According to PBE+D3(BJ), a two-dimensional structure of In₂SeS [P-3m1] (1-layer) has a mean nearest-neighbour (NN) spacing of 2.602 Å, a height difference Δz between the highest and lowest atoms of 5.290 Å and a lattice constant a of 3.955 Å.

According to rev-vdW-DF2, a two-dimensional structure of NiSBr [Pmmn] (1-layer) has a mean nearest-neighbour (NN) spacing of 2.300 Å, a height difference Δz between the highest and lowest atoms of 5.389 Å, a lattice constant a of 3.366 Å and a cell length b of 4.636 Å.

At the PBE+D3(BJ) level, a two-dimensional structure of Ga₂TeSe [P6₃mc] (3-layer stack) shows a mean nearest-neighbour (NN) spacing of 2.518 Å, a height difference Δz between the highest and lowest atoms of 21.25 Å and an avg. interlayer spacing of 8.168 Å.

At the DFT-PBE level, the (001) face of GaW₄S₈ [F-43m] (9.8 Å thin film) shows a mean nearest-neighbour (NN) spacing of 2.336 Å, a slab thickness d between the centres of the outermost atoms of 7.665 Å and a minimum interatomic distance of 2.294 Å.

According to DFT-PBE, the (001) face of orthorhombic ZrSrO₃ [Pnma] (8.7 Å thin film) has a mean nearest-neighbour (NN) spacing of 2.132 Å, a slab thickness d between the centres of the outermost atoms of 7.682 Å and a minimum interatomic distance of 1.931 Å.

At the DFT (r2SCAN) level, the (100) face of SnGeO₄ [I-4m2] (5.9 Å thin film) shows a mean nearest-neighbour (NN) spacing of 1.879 Å, a slab thickness d between the centres of the outermost atoms of 5.015 Å and a minimum interatomic distance of 1.735 Å.

According to DFT-PBEsol, the (001) face of RhRu₂ [Cmcm] (4.3 Å thin film) has a mean nearest-neighbour (NN) spacing of 2.514 Å, a slab thickness d between the centres of the outermost atoms of 2.147 Å and a minimum interatomic distance of 2.480 Å.

At the DFT-PBE level, a (111) thin film of Co (~14 Å thick, outermost Co replaced by Rh) shows a mean nearest-neighbour (NN) spacing of 2.485 Å, a height difference Δz between the highest and lowest atoms of 12.43 Å and a distance from a substituted site to the nearest host atom in the film of 2.595 Å.